Calculated properties

Al3ZnSc2 [R-3m]
functional: DFT-r2SCAN
lattice constant a: 5.342 Å
cell parameter along the c axis: 12.79 Å
ρ: 3.722 g/cm³
mean nearest-neighbour distance: 2.782 Å

Ni4Pt [I4/m], uniaxially strained by -4.5% along [110], zero transverse strain
functional: DFT-r2SCAN
frequency of the lowest Γ-point optical mode (negative values denote imaginary frequencies): 167.0 cm⁻¹